Simulation summary

ZnO (wurtzite), Mg content 4.17% of cation sites, stress-free, one quasi-random Zn46Mg2O48 cell
functional: r2SCAN meta-GGA
remark: the same calculation in r2SCAN+rVV10 missed its lab check
optical permittivity perpendicular to c: 4.22
optical permittivity along c: 4.29

amorphous SiBCN containing 8 atomic percent hydrogen (modeled as Si₂₈B₂₄N₅₄C₈H₁₀), reaction Si-N + NH3 → Si-NH2 + H-N of one molecule with one Si-N bond, at one 1.84 Å bond picked for a low transition state and for a low product, with the attacked Si bonded to 4 N, and the leaving N to 3 Si at angles of 108° and 129° to the bond
functional: rev-vdW-DF2 on r2SCAN+rVV10 geometries
remark: barely checked against measurements; the glass is a bond-switching model; this glass's gap and easiest reactions may be those of defects; probably about 0.2 eV too low, to judge by coupled cluster on molecules
transition-state energy (relative to the free gas and the empty glass): -0.59 eV
activation barrier (from the molecule's lowest state beside the bond): 0.73 eV

an isolated pair of neutral S and V atoms, lowest electronic state found, classical scattering by the repulsive part of the potential, S striking V at rest, by laboratory energy
functional: scalar-relativistic r2SCAN
remark: not checked against measurements
nuclear stopping cross section (at 163 eV): 240 eV Å²
nuclear stopping cross section (at 489 eV): 434 eV Å²
nuclear stopping cross section (at 1629 eV): 688 eV Å²
nuclear stopping cross section (at 4888 eV): 923 eV Å²

the gas-phase dissociation LaH(OMe)2 → La(OMe)2 + H
functional: B2GP-PLYP-D3(BJ)//ωB97X-D3(BJ)
remark: not checked against measurements
bond dissociation energy at 0 K: 2.64 eV

the reaction Ti(N(CH3)2)(Cp)* → Ti(N(CH3)2)* + (Cp)* on Si/Ti-terminated C54-TiSi2(131) (axes a < b < c)
functional: rev-vdW-DF2
remark: a much lower path may exist; the saddle is mainly another motion than the bond's breaking
Ti-C distance in the transition state (breaking bond): 2.32 Å
magnitude of the transition state's imaginary frequency (rigid slab): 32 cm-1
net Bader charge on the adsorbate in the transition state: 0.29 e
zero-point correction to the forward barrier: -0.07 eV

alpha-Al2O3 [R-3c], Ir on Al's site, net spin 2 μB at charge -2 and 1 μB at charge -3
functional: HSE06 hybrid DFT
remark: one charge is never the lowest (negative U); the spin is unsure; one vibration describes it poorly; from an extrapolated curve; such barriers missed their lab check, and real ones can be far lower
Marcus capture barrier (electron capture at charge -2): 0.26 eV
Marcus capture barrier (hole capture at charge -3): 1.52 eV

Pt [Fm3̄m], freestanding [111]-oriented nanowire, 0.93 nm in diameter,, 31 atoms per repeat
functional: r2SCAN on rescaled PBEsol geometries
remark: this method missed its lab check on elements' work functions
work function: 5.36 eV

otherwise H-covered Si(110), band of the torsion of SiH bonded to Si (mixed with the bend of H bonded to two Si; one mode per cell) at the reacting site after the step SiH2CH3* → SiH* + CH4(g) (at two bonded surface atoms (Si-SiH2CH3 and Si-H)), 1.3 nm² cell
functional: DFT (PBEsol)
remark: not checked against measurements; the product may have lower forms; rough, from few k-points
infrared intensity (per cell, summed over both in-plane directions): 16 km/mol